{"formula": "monoclinic Hf2 S1 Se5 Zr1", "sg": "Cm", "xc": "optB88-vdW", "remark": "doubtful: it includes the strain energy of another functional's geometry", "formation energy [eV per atom]": -1.52}
{"formula": "rhombohedral C", "sg": "R3̄m", "case": "N at a substitutional site, under +0.5% of biaxial strain in the (111) plane, 1 in 32", "xc": "PET-OMat-S (machine-learned potential)", "ΔE_sub [eV]": 0.77}